Compound	Space group	System	Functional	Result
RbC2N2I3	Pmmn	-	PBEsol	lattice parameter along the a axis 6.941 angstrom; unit cell dimension b 15.91 angstrom; c 4.388 angstrom; mass per unit volume 3.551 g/cm3; mean nearest-neighbor separation 1.864 angstrom
ordered Zr0.5Ti0.5Si	No. 38	-	r2SCAN	lattice parameter along the a axis 3.679 angstrom; unit cell dimension b 3.662 angstrom; c 9.680 angstrom; mass per unit volume 4.973 g/cm3; mean nearest-neighbor separation 2.529 angstrom
ordered TiMoS2.5Te1.5	No. 156	uniaxial strain ∥ [1-100]: +0.75%	r2SCAN+D3(BJ)	lattice parameter along the a axis 3.387 angstrom; mass per unit volume 5.408 g/cm3; mean nearest-neighbor separation 2.495 angstrom; minimum first-shell coordination distance d_min of Mo 2.427 angstrom; longest Mo bond length in the first coordination shell 2.716 angstrom; mean strain normal to the load axis -0.255 %
AgPbBrCl2	No. 6	-	PBEsol	lattice parameter along the a axis 5.648 angstrom; unit cell dimension b 4.329 angstrom; mass per unit volume 4.767 g/cm3; avg. NN distance (Cl) 2.589 angstrom